DFT results

Task: estimate the optB88-vdW//r²SCAN+rVV10 result for the reaction Si-H* + TiBr4 → Si-TiBr3* + HBr on Si(100)-(2×1), with one H on each dimer atom (1.18 nm² cell) (remark: r2SCAN+rVV10 missed its lab check on barriers).
Answer: activation barrier (from the adsorbed state) 1.63 eV and transition-state energy (relative to the separated reactants) 1.10 eV

Q: What does ωB97M-V//r²SCAN+rVV10 give for the reaction Mo(CO)6 → Mo(CO)5* + CO on amorphous SiO₂ with 4.1×10¹⁴ OH/cm² (1.45 nm² cell) (remark: r2SCAN+rVV10 missed its lab check on barriers; one patch of a glass that a learned potential made; the slab has a lower form)?
A: The activation barrier (from the adsorbed state) is 0.99 eV and the transition-state energy (relative to the separated reactants) is 0.22 eV.

Task: estimate the r²SCAN+rVV10 result for the reaction SiCl2(g) + Cl* → SiCl3* (insertion in a surface bond) at a surface Ge atom on Cl/Ge(001)-(2×1) (2.56 nm² cell) (remark: not checked against measurements).
Answer: activation barrier (from the adsorbed state) 0.09 eV, transition-state energy (relative to the separated reactants) -0.20 eV, reverse barrier 2.04 eV and overall barrier (largest rise from any state to a later one) 0.09 eV

Q: What does ωB97M-V//r²SCAN+rVV10 give for the reaction Ge2H6(g) → GeH3* + GeH3* (dissociative adsorption; GeH3 goes to the Si atom and GeH3 to the Ge atom) at the two atoms of one dimer (bare Si and bare Ge) on H-terminated Si(001)-(2×1) except at the reaction site (2.36 nm² cell) (remark: r2SCAN+rVV10 missed its lab check on barriers; a lower path may exist)?
A: The activation barrier (from the adsorbed state) is 0.93 eV, the transition-state energy (relative to the separated reactants) is 0.29 eV and the overall barrier (largest rise from any state to a later one) is 0.93 eV.

Task: estimate the RPBE//r²SCAN+rVV10 result for the reaction N-Hf(NH2)(NMe2)2* + NH3 → N-Hf(NH2)2(NMe2)* + HNMe2 (co-reactant's ligand exchange; following N-H* + Hf(NMe2)4 → N-Hf(NMe2)3* + HNMe2 and then N-Hf(NMe2)3* + NH3 → N-Hf(NH2)(NMe2)2* + HNMe2; the grafted Hf is bonded to one NH and one NH2 of the surface) on β-Si₃N₄(0001) bearing 6.0 NH₂ groups and 6.0 NH groups per nm² (1.50 nm² cell) (remark: r2SCAN+rVV10 missed its lab check on barriers).
Answer: activation barrier (from the adsorbed state) 0.72 eV, transition-state energy (relative to the separated reactants) 0.51 eV, reverse barrier (from the adsorbed products) 0.32 eV and overall barrier (largest rise from any state to a later one, desorption included) 0.72 eV

Q: What does r²SCAN+rVV10 give for the reaction O-H* + SiH3(NSi2H6) → O-SiH3* + disilazane (first ligand exchange) on hydroxylated (0001) surface of α-Al₂O₃ with a bridging OH density of 15.3 nm⁻² (1.37 nm² cell) (remark: this method missed its lab check on barriers)?
A: The activation barrier (from the adsorbed state) is 0.82 eV, the transition-state energy (relative to the separated reactants) is 0.24 eV, the reverse barrier (from the adsorbed products) is 1.48 eV and the overall barrier (largest rise from any state to a later one, desorption included) is 0.85 eV.

Task: estimate the optB88-vdW//r²SCAN+rVV10 result for the reaction C6H6N* + H* → aniline at a full inhibitor layer of aniline (bound by aniline + OH* → C6H6N* + H2O; 4.2 per nm²) on Cu native-oxide surrogate, Cu₂O(100) with 5.6 bridging OH per square nanometer (1.43 nm² cell) (remark: r2SCAN+rVV10 missed its lab check on layers' densities and losses; a higher saddle may lie on the way).
Answer: activation barrier 1.39 eV

Task: estimate the optB88-vdW//r²SCAN+rVV10 result for the reaction Hf(MeCp)2Me2 → Hf(MeCp)2Me* + Me* (Hf(MeCp)2Me2 = dimethylbis(methylcyclopentadienyl)hafnium) on amorphous HfO₂ with 6.7×10¹⁴ OH/cm² (1.19 nm² cell) (remark: r2SCAN+rVV10 missed its lab check on barriers; a lower path may exist; crowded by its periodic images; one patch of a glass that a learned potential made; other bonds change too).
Answer: activation barrier (from the adsorbed state) 1.58 eV

Task: estimate the r²SCAN+rVV10 result for the reaction Mo(CO)6 → Mo(CO)5* + CO* (dissociative adsorption) on bare W(110) surface (1.13 nm² cell) (remark: this method missed its lab check on barriers; a barrierless path may exist; a lower path may exist).
Answer: activation barrier (from the adsorbed state) 0.05 eV, transition-state energy (relative to the separated reactants) -5.25 eV, reverse barrier 0.74 eV and overall barrier (largest rise from any state to a later one) 0.05 eV